DFT results

RPBE//rev-vdW-DF2 gives the CH3 adsorbate on Ru(10-11) (remark: the same calculation in rev-vdW-DF2 missed its lab check) an adsorption energy (negative if bound) of -1.96 eV and a formation energy (against CH4(g) and H2(g)) of 0.42 eV.
rev-vdW-DF2 gives NHNH adsorbed on Ni(111) (remark: this method missed its lab check) an adsorption energy (negative if bound) of -1.95 eV and a formation energy (against NH3(g) and H2(g)) of 1.30 eV.
r2SCAN+rVV10 predicts that the CH2F2 adsorption complex on Si0.5Ge0.5(100)-(2x1) at an hydrogen coverage of one atom per dimer atom (coverage 0.82 per nm², intact) (remark: not checked against measurements; one random arrangement of the alloy) has an adsorption energy (negative if bound) of -0.22 eV.
r2SCAN+rVV10 gives Hf(OMe)4 adsorbed on bare Mo(110) (coverage 0.89 per nm², intact) (remark: this method missed its lab check; counts from the monomer, though the vapour can be largely dimers) an adsorption energy (negative if bound) of -3.31 eV.
RPA@PBEsol//r2SCAN+rVV10 predicts that Mo(CO)6(ads) on clean Cu(111) (coverage 1.14 per nm², intact) (remark: not checked against measurements; at best metastable, as a reacted form is lower in r2SCAN+rVV10) has an adsorption energy (negative if bound) of -0.32 eV.
r2SCAN+rVV10 predicts that atomic H adsorbed on Si(100)-(2×1), with one OH and one H on each dimer, and every OH on the same side of the row (coverage 0.85 per nm²) (remark: not checked against measurements; a bond of the surface opens) has an adsorption energy (negative if bound) of -1.30 eV and an adsorption energy (against half a free H2 molecule) of 1.03 eV.
RPA@PBEsol//r2SCAN+rVV10 predicts that HfCl4 on an initially clean (10-10) surface of GaN (coverage 1.01 per nm², intact) (remark: not checked against measurements) has an adsorption energy (negative if bound) of -3.64 eV.
r2SCAN+rVV10//rev-vdW-DF2 gives C2H2* on Si-terminated HfSi(210) (cell axes b < c < a) (remark: the same calculation in rev-vdW-DF2 missed its lab check) an adsorption energy (negative if bound) of -2.57 eV and a formation energy (against CH4(g) and H2(g)) of 2.34 eV.